Task: estimate the r²SCAN+U result for vanadium dioxide(B) (C2/m).
Answer: E_form -2.46 eV atom⁻¹
When VO2 (alpha, monoclinic, P21/c) is measured, the formation enthalpy is -717.6 kJ/mol, or -2.479 eV/atom (298 K).

Q: What does r²SCAN give for Ba₂AlNbO₆ (barium aluminum niobate) (P6₃mc)?
A: The shear modulus is 92 GPa and the tensile modulus is 231 GPa.